α-cristobalite SiO2(101) with 4.9 single silanols per nm², band of the Hf-O stretch of OH bonded to Hf (one mode per cell) at the reacting site after the step O-Hf(C5H5)(NMe2)(OH)* + H2O → O-Hf(C5H5)(OH)2* + HNMe2 (earlier: HfCp(NMe2)3 binds at O-H and loses NMe2 as HNMe2, then H2O replaces the grafted group's NMe2 with OH, releasing HNMe2), 1.6 nm² cell by PBEsol (remark: not checked against measurements; the product may have lower forms; less sure, as it couples to atoms that were held; rough, from few k-points) → IR band intensity per simulation cell (sum over both field directions parallel to the surface) 99 km/mol
dimerized Si(100)-(2×1) slab with one Si–OH and one Si–H bond per dimer (all Si–OH on the same side of the row), band of the bend of OH bonded to Si (2 modes per cell) at the reacting site before the step O-H* + MoO2Cl2 → O-MoO2Cl* + HCl, 1.2 nm² cell by r²SCAN+rVV10 (remark: not checked against measurements) → IR intensity per cell with the field normal to the surface 34 km/mol
adsorbate-free Ru(0001), band of the rock of CH3 bonded to Si (mixed with the rock of CH3 bonded to Ru and Si; one mode per cell) at the reacting site after the step SiHMe3 → SiMe3* + H*, 1.0 nm² cell by rev-vdW-DF2 (remark: not checked against measurements; the product may have lower forms) → IR intensity per cell with the field normal to the surface 3.0 km/mol
hydroxylated α-Al2O3(0001) slab bearing 15.3 bridging OH per square nanometer of surface, band of the Al-O stretch of OH bonded to two Al and Hf (the higher in wavenumber of 2 such; one mode per cell) at the reacting site before the step O-H* + (O)2HfCl2* → (O)3HfCl* + HCl (earlier: HfCl4 binds at O-H and loses Cl as HCl, then the grafted group loses Cl as HCl to another O-H), 1.4 nm² cell by PBEsol (remark: not checked against measurements; less sure, as it couples to atoms that were held) → IR intensity per cell with the field normal to the surface 23 km/mol
a-InGaZnO4 (6.9 OH/nm²), band of the O-H stretch of weakly hydrogen-bonded OH bonded to In and Zn (one mode per cell) at the reacting site after the step O-H* + O-SiH2(NEt2)* → (O)2SiH2* + HNEt2 (earlier: SiH2(NEt2)2 binds at O-H and loses NEt2 as HNEt2), 1.2 nm² cell by rev-vdW-DF2 (remark: not checked against measurements; one small patch, and a learned potential made the glass; the product may have lower forms) → IR intensity per cell with the field normal to the surface 6.7 km/mol
adsorbate-free Mo(110), band of the C-H stretch of CH3 bonded to Mo and Si (the higher in wavenumber of 2 such; 2 modes per cell) at the reacting site before the step Cl* + SiMe3* → SiMe3Cl (earlier: SiMe3Cl dissociates at its bond to Cl), 1.1 nm² cell by rev-vdW-DF2 (remark: not checked against measurements) → IR intensity per cell with the field normal to the surface 6.0 km/mol
hydroxylated m-ZrO2(-111) with 4.5 bridging OH/nm², band of the Zr-O stretch of O bonded to Mo and three Zr (mixed with the Mo-O stretch of O bonded to Mo and three Zr; Zr-O stretch of O bonded to Mo and Zr; one mode per cell) at the reacting site after the step O-H* + MoO2Cl2 → O-MoO2Cl* + HCl, 1.3 nm² cell by r²SCAN+rVV10 (remark: not checked against measurements; the product may have lower forms; less sure, as it couples to atoms that were held) → IR intensity per cell with the field normal to the surface 1.4 km/mol
adsorbate-free Ir(111), band of the antisymmetric Si-C stretch of CH3 bonded to Si (mixed with the rock of CH3 bonded to Si; 2 modes per cell) at the reacting site before the step SiMe3* → SiMe2* + Me* (earlier: SiMe3(NMe2) dissociates at its bond to NMe2), 1.0 nm² cell by rev-vdW-DF2 (remark: not checked against measurements) → IR intensity per cell with the field normal to the surface 0.2 km/mol
hydroxylated monoclinic HfO2(-111) slab carrying 2.3 bridging and 2.3 terminal OH groups per square nanometer, band of the antisymmetric Mo-O stretch of O bonded to Hf and Mo (mixed with the bend of OH bonded to two Hf; the lower in wavenumber of 2 such; one mode per cell) at the reacting site after the step O-H* + O-MoO2Cl* → (O)2MoO2* + HCl (earlier: MoO2Cl2 binds at O-H and loses Cl as HCl), 1.3 nm² cell by rev-vdW-DF2 (remark: not checked against measurements; other bonds also changed, which the equation doesn't show; the product may have lower forms) → IR intensity per cell with the field normal to the surface 3.5 km/mol
Ge(111) with each topmost Ge atom capped by a single H, band of the Ge-H stretch of GeH bonded to three Ge (5 modes per cell) at the reacting site before the step Ge-H* + MoO2Cl2 → Ge-MoO2Cl* + HCl, 1.2 nm² cell by rev-vdW-DF2 (remark: not checked against measurements) → IR intensity per cell with the field normal to the surface 120 km/mol
hydroxylated hexagonal La2O3(0001) with 10.0 × 10¹⁴ OH per cm², band of the O-H stretch of weakly hydrogen-bonded OH bonded to three La (one mode per cell) at the reacting site after the step O-H* + O-HfCl3* → (O)2HfCl2* + HCl (earlier: HfCl4 binds at O-H and loses Cl as HCl), 1.2 nm² cell by r²SCAN+rVV10 (remark: not checked against measurements; one of several forms of this termination; the product may have lower forms) → IR intensity per cell with the field normal to the surface 19 km/mol
adsorbate-free W(110), band of the C-H stretch of CH bonded to two C and W (the 2nd highest in wavenumber of 3 such; one mode per cell) at the reacting site after the step aniline → NHPh* + H* (aniline dissociates at a bond to H), 1.1 nm² cell by rev-vdW-DF2 (remark: not checked against measurements; the product may have lower forms) → IR intensity per cell with the field normal to the surface 1.2 km/mol